First-principles data

tetragonal Rb3FrTe2 (space group P-4m2, no. 115), neutral vacancy on the Te sublattice, supercell size: 24 atoms, reference: pure elements by HSE06 (remark: doubtful: it includes the strain energy of another functional's geometry) -> E_form 3.78 eV
tetragonal Bi2YbO4I (space group P4/mmm, no. 123), neutral I-on-Bi antisite, supercell size: 32 atoms, reference: pure elements by r²SCAN+SOC (remark: doubtful: it includes the strain energy of another functional's geometry) -> E_form 3.20 eV
orthorhombic Ni2PtB (space group Cmcm, no. 63), neutral vacancy on the Ni sublattice, supercell size: 24 atoms, reference: pure elements by r²SCAN+rVV10 -> E_form 1.08 eV
orthorhombic Pd4Ge (space group Cmmm, no. 65), neutral vacancy on the Pd sublattice (next to 2 Ge and 9 Pd), germanium-rich, 30 atoms/cell by r²SCAN+SOC (remark: doubtful: it includes the strain energy of another functional's geometry) -> E_form 0.89 eV
tetragonal GaPd5Mg (space group P4/mmm, no. 123), neutral Mg-on-Pd antisite (12-fold site), supercell size: 28 atoms, reference: pure elements by r²SCAN+D3(BJ) -> E_form -1.34 eV
trigonal Al2WNb3C2 (space group P3m1, no. 156), neutral vacancy on the Al sublattice (next to 6 Al and 6 Nb), supercell size: 32 atoms, reference: pure elements by r2SCAN -> E_form 3.26 eV
tetragonal SnSr2Ge2 (space group P4/mbm, no. 127), neutral interstitial Sr, supercell size: 30 atoms, reference: pure elements by BEEF-vdW (remark: doubtful: it includes the strain energy of another functional's geometry) -> E_form 2.16 eV
monoclinic Sn3ZnMgO8 (space group Cm, no. 8), neutral vacancy on the Sn sublattice (site 2 of 2), supercell size: 26 atoms, reference: pure elements by MACE-MPA-0 (machine-learned potential) -> E_form 10.07 eV
InAlB2P4 (space group Pmm2), neutral In-on-Al antisite, 32-atom cell, from the pure elements by optB88-vdW (remark: doubtful: it includes the strain energy of another functional's geometry) -> E_form 1.80 eV
tetragonal ZnPt2CaSi (space group P4/nmm, no. 129), neutral vacancy on the Pt sublattice (5-fold site), supercell size: 30 atoms, reference: pure elements by PET-OMAD-S (machine-learned potential) -> E_form 2.17 eV
monoclinic ordered In0.6Ga0.4N (space group Cm, no. 8), neutral vacancy on the In sublattice (site 3 of 3), supercell size: 30 atoms, reference: pure elements by PBEsol -> E_form 6.16 eV
orthorhombic ordered In0.875Ga0.125P (space group Fmm2, no. 42), neutral P-on-In antisite (site 2 of 3), supercell size: 32 atoms, reference: pure elements by LDA (remark: doubtful: it includes the strain energy of another functional's geometry) -> E_form 2.28 eV
monoclinic NiPtTi2Ge2 (space group Pm, no. 6), neutral vacancy on the Ge sublattice (site 4 of 8), supercell size: 48 atoms, reference: pure elements by PBEsol -> E_form 4.08 eV
tetragonal Sn2InCu (space group P4/mmm, no. 123), neutral Sn-on-Cu antisite, supercell size: 32 atoms, reference: pure elements by r2SCAN -> E_form 1.03 eV
tetragonal GaAuCa2 (space group P4/mmm, no. 123), neutral Au-on-Ca antisite, supercell size: 32 atoms, reference: pure elements by SCAN+rVV10 (remark: doubtful: it includes the strain energy of another functional's geometry) -> E_form 0.71 eV
HfNiCuIn (space group P-3m1), neutral Ni-on-Cu antisite, 32-atom cell, from the pure elements by PBEsol -> E_form -0.39 eV
monoclinic BaTeSe2 (space group C2/c, no. 15), neutral Te-on-Se antisite, supercell size: 32 atoms, reference: pure elements by HSE06 (remark: doubtful: it includes the strain energy of another functional's geometry) -> E_form 0.53 eV
tetragonal TiZr2Mg (space group P4/mmm, no. 123), neutral interstitial Ti, supercell size: 36 atoms, reference: pure elements by SOGGA (remark: doubtful: it includes the strain energy of another functional's geometry) -> E_form 1.78 eV
tetragonal Cu2Sr2SSeF2 (space group P4mm, no. 99), neutral S-on-Cu antisite, supercell size: 32 atoms, reference: pure elements by r²SCAN+D3(BJ) (remark: doubtful: it includes the strain energy of another functional's geometry) -> E_form 1.48 eV
orthorhombic CoRu5W2 (space group Amm2, no. 38), neutral vacancy on the W sublattice (site 1 of 2), supercell size: 32 atoms, reference: pure elements by HSE06 (remark: doubtful: it includes the strain energy of another functional's geometry) -> E_form 4.15 eV
rhombohedral MoZr2Hf2C5 (space group R3m, no. 160), neutral vacancy on the C sublattice (site 1 of 5), supercell size: 30 atoms, reference: pure elements by PET-OMAD-S (machine-learned potential) -> E_form 1.13 eV
GaAl2As3 (space group Cmc21), neutral Ga vacancy, 72-atom cell, from the pure elements by PBEsol (remark: doubtful) -> E_form 3.56 eV
monoclinic AlZn7 (space group C2/m, no. 12), neutral vacancy on the Zn sublattice (next to 12 Zn), aluminum-rich, 32 atoms/cell by optB88-vdW (remark: doubtful: it includes the strain energy of another functional's geometry) -> E_form 0.02 eV
orthorhombic Hg3Cd3SeTe5 (space group Pmm2, no. 25), neutral Se-on-Hg antisite (site 2 of 3), supercell size: 24 atoms, reference: pure elements by HSE06 (remark: doubtful: it includes the strain energy of another functional's geometry) -> E_form 1.82 eV